Calculated properties

The reaction C-C + HBr → C-Br + H-C of one molecule with one C-C bond in amorphous carbon hydrogenated to 36 at.% H (model composition C₉₆H₅₄) (at one 1.58 Å bond picked for a low transition state, with the attacked C bonded to 1 H and 2 C, and the leaving C to 4 C at angles of 91°, 113° and 133° to the bond) was studied in r2SCAN+rVV10 (remark: the glass is a bond-switching model), where its calculated band gap at Γ of the host cell before the molecule is added equals 2.22 eV and its calculated band gap Eg of the simulation cell (Γ point, pre-reactive complex) equals 2.22 eV.

The reaction Ge2H6(g) + H* → GeH3* + GeH4(g) (exchange with a surface group; the molecule's Ge atom gives one of its own H atoms to the leaving group, and takes the surface's) at a surface Sn atom next to Ge on H-terminated Ge(001)-(2×1) (in-plane supercell area 2.56 nm²) was studied in RPBE//r2SCAN+rVV10 (remark: not checked against measurements; the path's product lies well above the lowest), where its E(separated products) − E(separated reactants) equals 0.75 eV, its E(adsorbed products) − E(separated reactants), before desorption equals 0.89 eV and its E_des of the gaseous product equals -0.14 eV.

Si-C bond rupture in the Si(OH)₃-CH₂F model cluster by acid hydrolysis with H₃O⁺(aq), representing a pristine or plasma-processed low-k film (associative attack at 1 molar etchant, with 3 more water molecules included explicitly) was studied in ωB97M-V/SMD//B3LYP-D4 (remark: this method missed its lab check; the change with temperature is unreliable; probably too high, as the hydronium must stay beside the bond), where its Gibbs free energy of activation ΔG‡ at 80 °C for the greatest climb from the reactants or any previously reached minimum equals 201.4 kJ mol⁻¹, its base-10 logarithm of the per-bond Eyring rate in s⁻¹ at 80 °C and an etchant concentration of 1 mol L⁻¹ equals -16.9, its Gibbs free energy of activation ΔG‡ at 160 °C for the greatest climb from the reactants or any previously reached minimum equals 216.6 kJ mol⁻¹ and its base-10 logarithm of the per-bond Eyring rate in s⁻¹ at 160 °C and an etchant concentration of 1 mol L⁻¹ equals -13.2.

Within HISS, a vacancy–C defect pair (VSi–CSi) in 4H-carborundum in P6₃mc, #186 (Si_h–Si_k site pair, M(q = -2) = 2 μ_B, M(q = -3) = 1 μ_B) (remark: the spin is unsure; such values missed their lab check) is found to have an emission FWHM at 0 K for hole capture in charge state -3 of 0.43 eV.

carbon-doped polar orthorhombic HfO₂ (space group Pca2_1), C on 1.56% of anion sites, compensating V_O on 1.56% of O sites (Hf₃₂CO₆₂ cell at zero stress, coherent polarization reversal along the Pbcm pathway, O ions moving across the cation planes) was studied in r2SCAN+rVV10, where its mean anion displacement relative to the cations equals 0.739 Å and its path-averaged effective charge of an anion equals -2.11 e.

The reaction O-Ta(NMe2)4* + H2S → O-Ta(NMe2)3(SH)* + HNMe2 (co-reactant's ligand exchange; following O-H* + Ta(NMe2)5 → O-Ta(NMe2)4* + HNMe2; the grafted Ta is bonded to one O of the surface) on α-cristobalite SiO2(101) with 4.9 single silanols per nm² (1.63 nm² cell) was studied in transition-state theory on RPBE//r2SCAN+rVV10 (remark: r2SCAN+rVV10 missed its lab check on barriers; a lower path may exist), where its log_10 r for barrier crossing from the gas phase (r in s⁻¹ per unoccupied site, p = 1 Torr, T = 100 °C) equals -0.2, its log_10 r for barrier crossing from the gas phase (r in s⁻¹ per unoccupied site, p = 1 Torr, T = 200 °C) equals 0.2, its log_10 r for barrier crossing from the gas phase (r in s⁻¹ per unoccupied site, p = 1 Torr, T = 300 °C) equals 0.5 and its log_10 r for barrier crossing from the gas phase (r in s⁻¹ per unoccupied site, p = 1 Torr, T = 400 °C) equals 0.8.

A surface Pt atom (bonded to 9 Pt, and to O of the adsorbate; level with the adsorbate-free surface's top heavy atom; one of 6 alike) beside reacted O3 (split into O2 (on Pt) and O (on Pt)) on adsorbate-free Pt (111) facet (coverage = 0.94/nm2) was studied in r2SCAN on r2SCAN+rVV10 geometries (remark: other products may be lower), where its ground-state partial charge on Pt from Bader analysis equals 0.16 e, its Bader charge on Pt in the core-hole state, including the charge of the hole equals 0.18 e and its spread of the Pt 4f7/2 initial-state shifts across like atoms (highest minus lowest) equals 0.20 eV.

Within PBEsol on HSE06 geometries, Mo incorporated on the Al sublattice (MoAl) in alpha-aluminum(III) oxide (charge -1, spin 1, about C3 symmetry, nucleus: O with 3 Al at 1.80 to 2.00 Å and 1 Mo at 2.12 Å, 2.12 Å from the atom with the most spin, mean of 3 alike) is found to have a Fermi contact hyperfine coupling a_iso of ¹⁷O of 1.61 MHz, an anisotropic part b of the ¹⁷O hyperfine interaction (A∥ = a_iso + 2b) of -1.82 MHz, a CQ(¹⁷O) of 2.27 MHz and a local spin population from Voronoi analysis of 0.053 electrons.

Within PBEsol, the band of the antisymmetric Si-N stretch of NH bonded to two Si (one mode per cell) at the reacting site before the step N-H* + Si(nPr)Cl3 → N-Si(nPr)Cl2* + HCl on β-Si₃N₄(0001) with 6.0 NH₂/nm² and 6.0 NH/nm² (1.5 nm² per periodic cell) (remark: such values missed their lab check in r2SCAN+rVV10; less sure, as it couples to atoms that were held) is found to have a harmonic vibrational frequency of 930 cm^-1.

the second transition state in the aqueous oxidation of the Si-Ge bond of SiH(OH)2-GeH3 (a cluster model of SiGe) by H2O2 with F⁻ (3 further explicit waters, etchant at 1 mol/L, its parts already together, multistep oxidation; at this point: Si-Ge breaks) was studied in ωB97M-V/SMD//B3LYP-D4, where its Wiberg bond index (WBI) for the Si-Ge bond to the departing group equals 0.28, its IAO charge on the central Si atom equals 1.64 e and its q_IAO(leaving Ge) equals -0.34 e.

The reaction Si3H8(g) → Si2H5* + SiH3* (dissociative adsorption; Si2H5 goes to the Ge rest atom and SiH3 to the Ge adatom) at an adatom and the nearest rest atom (bare Ge and bare Ge) on clean Ge(111)-(2×2) with adatoms (in-plane supercell area 1.66 nm²) was studied in RPBE//r2SCAN+rVV10 (remark: not checked against measurements), where its pre-reaction adsorption energy, negative when bound equals 0.27 eV and its reaction energy relative to the separated reactants equals -0.45 eV.

Within PBEsol, an atomic P adsorbate on the (0001)-oriented surface of elemental ruthenium in P6₃/mmc, #194 (A-type step (close-packed, square microfacet) on the unreconstructed stepped (011̄9) surface, terraces averaging 10.5 Å in width between alternating A- and B-type steps, P adsorbed in an fcc hollow at the terrace center, coordinated to 3 terrace Ru, 1 P per 8.1 Å of step length) (remark: not checked against measurements; on a coarse k-mesh; may be a saddle) is found to have an energy relative to the most stable mid-terrace site of 0.31 eV.

fluorine substituting for oxygen in amorphous indium gallium zinc oxide (In:Ga:Zn = 2:3:1) (at an O site with original Ga–O bonds of 1.95 and 2.12 Å and In–O bonds of 2.13 and 2.30 Å) was studied in DD-PBE0 (remark: a learned potential made the glass; not checked against measurements; one site in one model), where its Fermi level, counted upwards from the conduction band minimum, at which the ion takes two electrons and parts into a neutral O vacancy and a distant ion (charge +1) equals 0.33 eV.

gaseous SeH(NEtMe) (name: (ethylmethylamido)hydridoselenium) was studied in G0W0@ωB97X-D3(BJ)//ωB97X-D3(BJ) (remark: not checked against measurements), where its binding energy of occupied level 13 counted down from the HOMO, degenerate levels counted once equals 21.3 eV, its binding energy of occupied level 14 counted down from the HOMO, degenerate levels counted once equals 22.6 eV, its binding energy of occupied level 15 counted down from the HOMO, degenerate levels counted once equals 24.2 eV and its binding energy of occupied level 16 counted down from the HOMO, degenerate levels counted once equals 28.3 eV.

Ti incorporated on the Y sublattice (TiY) in cubic yttrium sesquioxide in Ia3̄, #206 (lowest-energy configuration for each charge state) was studied in HSE06 (remark: the supercell may bias an open shell's anisotropy; not checked against measurements), where its algebraically smallest eigenvalue of Pij, the elastic dipole tensor, in the -1 charge state with EF at the valence-band edge (positive if the crystal expands) equals -3.6 eV, its middle principal elastic dipole moment at charge -1, Fermi level at VBM (sign convention: positive expands the crystal) equals -3.6 eV and its maximum eigenvalue of the elastic dipole tensor Pij for q = -1 and EF = E_VBM (positive = expansive) equals -2.1 eV.

A hydroxyl's O at an O vacancy holding two H (charge +2) in amorphous indium gallium oxide with an atomic In:Ga ratio of 1:2 was studied in r2SCAN ΔSCF (remark: a learned potential made the glass; without the cell's charged background, about 0.2 eV higher per unit of positive charge; some sites aren't minima in HSE06; some sites include a lasting rearrangement of the glass), where its mean O 1s core-level binding-energy shift over 8 sites (relative to the O mean in the defect-free film) equals 1.26 eV, its shift in O 1s core-electron binding energy (ΔCEBE) from the O average of the film without defects, minimum of 8 sites equals 0.69 eV and its highest of 8 site-resolved oxygen 1s binding-energy shifts, with the oxygen mean in the defect-free film taken as zero equals 1.94 eV.